compound  case  theory  result
first-order saddle point on the gas-phase protolysis pathway from W(CH3)6 + HBr to W(CH3)5Br + CH4  singlet path  ωB97X-D3(BJ)  d(W–C) of the breaking bond 2.29 angstrom; W-C Mayer bond order (breaking bond) 0.88; d(H–Br) of the breaking bond 1.50 angstrom; H-Br Mayer bond order (breaking bond) 0.75; d(W–Br) of the forming bond 3.08 angstrom; W–Br Mayer bond order (forming bond) 0.35
W(CH3)3Br2 + Al(CH3)3 → W(CH3)4Br + Al(CH3)2Br (gas-phase ligand exchange)  -  ωB97X-D3(BJ)  newly formed W–C bond distance in product 1 2.13 angstrom; Mayer bond order of the new W-C bond in the first product 1.06; Hirshfeld charge of W in the first product 0.52 e; Al-Br distance (new bond, second product) 2.27 angstrom; Mayer bond order between the newly bonded Al and Br atoms in the second product 1.12; q_Hirshfeld(Al) in product 2 0.55 e